First-principles data

Task: estimate the r2SCAN-L result for CuSnAsSe (space group R3m) (on the lattice of CuGeAsSe).
Answer: density of states within about 0.2 eV of the Fermi level 0.056 states/eV per atom

Q: What does DFT (PBEsol) give for Hf2CuNi (space group Amm2) (cell parameters taken from Hf2PtNi)?
A: The density of states within about 0.2 eV of the Fermi level is 1.044 states/eV per atom, the mean Fermi velocity is 2.196 10⁵ m/s, the Drude plasma energy (mean over directions) is 2.724 eV and the resistivity times mean free path, ρλ (mean over directions) is 17.24 10⁻¹⁶ Ω m².

Q: What does AM05 give for Ni2B (space group I4/mcm) (+2.4% uniaxial strain along [001])?
A: The density of states within about 0.2 eV of the Fermi level is 0.592 states/eV per atom.

Task: estimate the DFT (LDA) result for Ga2SbBi (space group I-42d).
Answer: density of states within about 0.2 eV of the Fermi level 0.031 states/eV per atom

Q: What does mBEEF give for InGa2Zn (space group R-3m) (remark: doubtful: the cell isn't fully relaxed)?
A: The density of states within about 0.2 eV of the Fermi level is 0.347 states/eV per atom and the mean Fermi velocity is 13.81 10⁵ m/s.

Task: estimate the r2SCAN+SOC result for Hg4SnSe5 (space group I4/mmm).
Answer: density of states within about 0.2 eV of the Fermi level 0.258 states/eV per atom

Q: What does TPSS give for Ni4AuAl3 (space group P4/mmm)?
A: The density of states within about 0.2 eV of the Fermi level is 0.463 states/eV per atom.

Q: What does DFT (r2SCAN) give for Pt5Sn (space group C2/m)?
A: The density of states within about 0.2 eV of the Fermi level is 0.685 states/eV per atom.